{"compound": "wurtzite AlN", "space_group": "P6₃mc, hexagonal", "system": "aluminum vacancy, charge 0, spin 3/2, about C3v symmetry, nucleus: Al with 4 N at 1.86 to 1.89 Å, 1.86 Å from the atom with the most spin, mean of 6 alike", "method": "r2SCAN on HSE06 geometries", "remark": "the isotropic part lacks core polarization", "isotropic hyperfine parameter a for ²⁷Al [MHz]": -8.44, "²⁷Al anisotropic hyperfine constant b (A∥ = a + 2b) [MHz]": 0.33}
{"compound": "corundum (Al₂O₃)", "system": "nitrogen-on-oxygen substitution, charge 0, spin 1/2, about C2 symmetry, nucleus: Al with 6 O at 1.85 to 2.02 Å, 4.69 Å from the atom with the most spin, mean of 2 alike", "method": "DD-PBE0 on HSE06 geometries", "remark": "the isotropic part lacks core polarization", "isotropic hyperfine parameter a for ²⁷Al [MHz]": 2.72, "²⁷Al anisotropic hyperfine constant b (A∥ = a + 2b) [MHz]": 0.70}
{"compound": "rutile (TiO₂)", "system": "aluminum-on-titanium substitution, charge +1, spin 1, about Cs symmetry, nucleus: Al with 6 O at 1.87 to 1.95 Å, part of the defect, 1.95 Å from the atom with the most spin", "method": "PBEsol on HSE06 geometries", "remark": "the isotropic part lacks core polarization", "isotropic hyperfine parameter a for ²⁷Al [MHz]": -16.7, "²⁷Al anisotropic hyperfine constant b (A∥ = a + 2b) [MHz]": -0.33}
{"compound": "diamond (C)", "system": "substitutional aluminum impurity, charge 0, spin 1/2, about C3v symmetry, nucleus: Al with 4 C at 1.77 to 1.84 Å, part of the defect, 1.84 Å from the atom with the most spin", "method": "DD-PBE0 on HSE06 geometries", "remark": "the isotropic part lacks core polarization", "isotropic hyperfine parameter a for ²⁷Al [MHz]": -35.1, "²⁷Al anisotropic hyperfine constant b (A∥ = a + 2b) [MHz]": 22.7}
{"compound": "diamond cubic Si", "space_group": "Fd-3m", "system": "Al on Si's site next to B on Si's site, charge -1, spin 1/2, about C3v symmetry, nucleus: Al with 1 B at 2.28 Å and 3 Si at 2.46 Å, part of the defect, 2.28 Å from the atom with the most spin", "method": "r2SCAN on HSE06 geometries", "remark": "probably depends on the cell's size; the isotropic part lacks core polarization", "isotropic hyperfine parameter a for ²⁷Al [MHz]": 23.1, "²⁷Al anisotropic hyperfine constant b (A∥ = a + 2b) [MHz]": 13.4}